Task: estimate the MACE-MPA-0 (machine-learned potential) result for the (0 1 0) face of In2Al3PAs4 (Cm) (6.1 Å thick).
Answer: surface energy σ 0.6 J m⁻²

Task: estimate the HSE12s+SOC result for the (1 1 0) face of MgPt2Al (P4/mmm) (10.2 Å thick) (remark: doubtful: it includes the strain energy of another functional's geometry).
Answer: surface energy σ 1.6 J m⁻²